Simulation summary

LaPd3B2 [P6/mmm]; DFT-r2SCAN; cell volume per atom 14 Å3/atom
PbBi2Te2 [R-3m]; r2SCAN+rVV10; cell volume per atom 34 Å3/atom
Ca3Au3InAs2 [P-62m]; DFT-r2SCAN; cell volume per atom 22 Å3/atom
Ba2CaBr3Cl3 [P-62m]; r2SCAN+rVV10; cell volume per atom 29 Å3/atom